[DFT (PBEsol)] L12 PtFe3, (111) slab, 6.5 Å film: net moment = 2.29 μB/atom
[r²SCAN+rVV10] IrNi3 in R-3m, (11-20) slab, 5.2 Å film: net moment = 0.85 μB/atom
[DFT (LDA)] MnRuO3 in R3c: net moment = 0.60 μB/atom
[DFT (LDA)] MnNiP in Pnma, (010) slab, 3.4 Å film: net moment = 0.98 μB/atom
[DFT (PBE)] MnZnTe2 in Pnnm, (001) slab, 6.3 Å film: net moment = 0.88 μB/atom
[DFT (PBEsol)] CrPtTe4 in P-3m1: net moment = 0.46 μB/atom
[DFT (LDA)] NiPt in R-3m, (11-20) slab, 9.3 Å film: net moment = 0.49 μB/atom
[DFT (PBEsol)] Rb4MoSe2S2 in Cmm2: net moment = 0.22 μB/atom